{"formula": "monoclinic Cd3Hg9S10Se2", "sg": "#6", "xc": "r2SCAN", "formation energy referenced to the R3m phases of Cd6S5Se and Hg6S5Se [meV atom⁻¹]": 1.588}